Computed values

[r²SCAN+rVV10] (010) GaS2 surface (space group #2), outermost layer S, subsurface S and 2 Ga: surface energy per unit area = 0.15 J/m2
[r²SCAN with HSE06 band edges] rhombohedral silver bismuth selenide (space group #166), N on the Se site (NSe), in the growth that favours it most: formation energy for E_F in the middle of the band gap = 3.27 eV
[r²SCAN+rVV10 with HSE06 band edges] silver tetrachloroaurate (space group #15), O on the Cl site (OCl), site 8f at 0.12 0.02 0.41, in equilibrium with the phases into which the crystal would decompose: E_f(q = +1, E_F = E_VBM) = 1.47 eV, E_f(q = 0, E_F = E_VBM) = 1.86 eV, E_f(q = -1, E_F = E_VBM) = 3.43 eV
[r²SCAN] (110) IrCoTaMg surface (space group #216), outermost layer IrCoTaMg, subsurface IrCoTaMg: WF = 4.52 eV
[r²SCAN with HSE06 band edges] Na8Ga2O7 (space group P21/c), interstitial Na: (+/0) level relative to the valence band maximum = 3.90 eV, (+/0) level's depth below the conduction band minimum = 0.08 eV
[r²SCAN] Ag3PdF8 (space group R-3m), (01-12) surface, ending in half a plane of Ag over F: WF = 6.54 eV
[r²SCAN+rVV10 with HSE06 band edges] AlGaBaTe4 (space group #125), Mg on the Al site (MgAl): N_unpaired (q = 0) = 1, N_unpaired (q = -1) = 0.00
[r²SCAN] (100) Al2Co3Fe surface (space group #123), outermost layer FeAl2, subsurface 3 Co and, on the other side, outermost layer 3 Co, subsurface FeAl2: average surface energy = 2.81 J/m2, half the trace of the mean surface stress tensor (tensile positive) = 2.3 N/m
[r²SCAN+rVV10 with HSE06 band edges] Na3As-type rubidium antimonide, Se on the Sb site (SeSb): (+/0) level relative to the valence band maximum = 0.63 eV, (+/0) level's depth below the conduction band minimum = 0.02 eV
[r²SCAN+rVV10 with HSE06 band edges] Te4O9 (space group #148), H interstitial (H_i) (remark: further charges may be stable): (+/-) level relative to the valence band maximum = 2.57 eV, (+/-) level's depth below the conduction band minimum = 1.00 eV
[r²SCAN] (001) CoBaS2 surface (space group #2), outermost layer CoBaS2, subsurface CoBaS2, pattern: 2 of 2 that end so: site-projected magnetic moment of the outermost Co atoms = 2.29 μ_B
[r²SCAN+rVV10] ZnMg3Se4 (space group #215): E_above_hull = 31 meV per atom, E_coh = 3.52 eV per atom, density = 3.75 g/cm^3
[r²SCAN] (111) CsCl-type AuY surface, outermost layer half a plane of Au, subsurface Y: isotropic surface stress f (tensile positive) = 1.6 N/m
[r²SCAN with HSE06 band edges] Y2Ba3O6 (space group #139), Mg on the Y site (MgY), in the growth that favours it most: E_f(q = +1, E_F = E_VBM) = 0.43 eV, E_f(q = 0, E_F = E_VBM) = 0.95 eV, E_f(q = -1, E_F = E_VBM) = 1.86 eV
[r²SCAN] TaMg2N3 (space group #12), self-trapped hole polaron (remark: no self-trapped carrier was found): trapping energy = 0.00 eV
[r²SCAN with HSE06 band edges] AlZnAsS (space group #160), As vacancy defect (VAs) (remark: further charges may be stable): (3+/+) level relative to the valence band maximum = 0.25 eV, (3+/+) level's depth below the conduction band minimum = 2.02 eV, (+/-) level relative to the valence band maximum = 1.22 eV, (+/-) level's depth below the conduction band minimum = 1.05 eV
[r²SCAN+U] (10-12) SnMnZnF6 surface (space group #163), outermost layer 2 F, subsurface F: out-of-plane displacement of outer fluorine atoms (positive away from the slab centre) = -0.19 Å
[HSE] monoclinic zirconia (space group #14), pair made of Ga on the Zr site and Si on the Zr site (GaZr–SiZr) (remark: the host may rearrange around Ga_Zr–Si_Zr(+2); shallow levels aren't counted): highest stable q = 2 e
[r²SCAN] La3Ni2As2N3 (space group I4/mmm), (001) surface, ending in LaN over N and, on the other side, ending in N over La: average surface energy = 0.93 J/m2, half the trace of the mean surface stress tensor (tensile positive) = 2.2 N/m
[r²SCAN with HSE06 band edges] Ga2Na2GeO6 (space group #12), Mg on the Na site (MgNa), in the growth that favours it most (remark: further charges may be stable): formation energy for E_F in the middle of the band gap = 0.62 eV
[r²SCAN] (100) Ga3Ba3N5 surface (space group #15), outermost layer Ba, subsurface Ba and 2 N: depth of empty surface states below the conduction band minimum = 0.66 eV, isotropic surface stress f (tensile positive) = 1.4 N/m
[r²SCAN] (001) ZrHf2N4 surface (space group #63), outermost layer half a plane of ZrN, subsurface N, from the bulk band edges: conduction band minimum below the vacuum level = 4.81 eV
[HSE] (0001) zinc phosphorus triselenide surface (space group #148), outermost layer 3 Se, subsurface P, from the bulk band edges: conduction band minimum below the vacuum level = 3.91 eV
[DD-RSH-CAM] MoCu2Se4 (space group #111), Se vacancy defect (VSe): (+/0) level relative to the valence band maximum = 0.30 eV, (+/0) level's depth below the conduction band minimum = 1.32 eV
[r²SCAN with HSE06 band edges] wurtz-stannite SnCdLi2S4, Sb on the Sn site (SbSn): N_unpaired (q = +1) = 0.00, N_unpaired (q = 0) = 1, N_unpaired (q = -1) = 0.00
[r²SCAN+rVV10] Zn0.896Cd0.104S (space group #186), random substitutional alloy: formation energy from the elements = -0.94 eV per atom
[r²SCAN+rVV10] AuRhSr6 (space group #12): formation energy from the elements = -0.29 eV per atom
[r²SCAN] RuCo (space group #51), dilute Mn impurity (remark: it replaces Co; with a chemical potential of 0.0 eV for the replaced atom): enthalpy of dissolution of the solute from its elemental form = -0.40 eV
[HSE] zirconium silicate (space group #141), pair made of F on the O site and N on the O site (FO–NO) (remark: the host may rearrange around F_O–N_O(-2); the host may rearrange around F_O(-1)): association energy for F_O^- + N_O^- → (F_O–N_O)^2- (isolated defects minus complex) = -0.19 eV
[r²SCAN] (001) SnHf3Sr4O12 surface (space group #2), outermost layer Sr2O2, subsurface 2 O and 2 Hf, from the bulk band edges: conduction band minimum below the vacuum level = -0.56 eV
[r²SCAN+U] FeSnF4 (space group P-1), (001) surface, ending in Sn over 2 F: calculated surface bandgap E_g = 2.50 eV
[HSE] (110) AlMg2CuSe4 surface (space group #121), outermost layer CuAlSe2, subsurface Mg2Se2, from the bulk band edges: conduction band minimum below the vacuum level = 3.62 eV